Computed values

Task: estimate the r2SCAN+U result for LaBiO3 in R-3m.
Answer: density 7.19 g/cm³ and energy above competing phases 49 meV/atom

Task: estimate the DFT-r2SCAN result for FeNi2 in I4/mmm.
Answer: shear modulus 90 GPa and Young's modulus 235 GPa